| crystal | system | functional | remark | initial-state contribution to the Ga 1s binding energy shift from the average over Ga atoms in the defect-free film [eV] | Ga 1s binding energy shift in the initial-state approximation, relative to the same atom without the defect [eV] |
|---|---|---|---|---|---|
| amorphous ternary oxide containing indium and gallium in a mole ratio of 1 to 5 | Ga atom (bonded to 4 O; 3.01 Å from the defect) at an O vacancy holding one H (charge -1; as H on metal; the missing O was bonded to 1 In and 2 Ga; nearest metals Ga at 1.6 Å, Ga at 2.0 Å, In at 2.2 Å, Ga at 3.3 Å and Ga at 3.3 Å) | r2SCAN | not checked against measurements; a learned potential made the glass; metals trap two of the electrons, and in HSE06 such forms are almost never as stable as charge +1; without the cell's charged background, about 0.2 eV higher per unit of positive charge; with the core hole its sign may differ | -0.04 | 0.00 |